Q: What does LAK ΔSCF on r2SCAN geometries give for a Zn atom (with a share of the trapped electrons; neighbours O at 2.09, 2.10 and 2.12 Å; nearest metal Zn at 2.61 Å; 1.65 Å from the defect) at an O vacancy holding one H (charge -1; as H on metal; the missing O was bonded to 4 Zn; nearest metals Zn at 1.6 Å, Zn at 1.6 Å, Zn at 1.8 Å, Zn at 2.1 Å and Zn at 3.3 Å) in amorphous oxide of In and Zn in the atomic ratio 1:2 (remark: not checked against measurements; a learned potential made the glass; it may ionize in a larger cell; metals trap two of the electrons, and in HSE06 such forms are almost never as stable as charge +1; without the cell's charged background, about 0.2 eV higher per unit of positive charge)?
A: The ΔE_B(Zn 2p) with respect to the pristine-film Zn average is 0.15 eV.

Task: estimate the LAK ΔSCF on r2SCAN geometries result for a Zn atom (neighbours O at 1.95, 1.96 and 2.05 Å; H at 1.64 Å; nearest metal Zn at 2.65 Å; 1.64 Å from the defect) at an O vacancy holding two H (charge +2; as one H on metal and a hydroxyl; the missing O was bonded to 1 Ga and 3 Zn; nearest metals Zn at 1.7 Å, Zn at 2.0 Å, Zn at 2.9 Å, Ga at 3.0 Å and Zn at 3.1 Å) in amorphous oxide of Ga and Zn in the atomic ratio 1:2 (remark: not checked against measurements; a learned potential made the glass; includes a lasting rearrangement of the glass; without the cell's charged background, about 0.2 eV higher per unit of positive charge).
Answer: ΔE_B(Zn 2p) with respect to the pristine-film Zn average 0.92 eV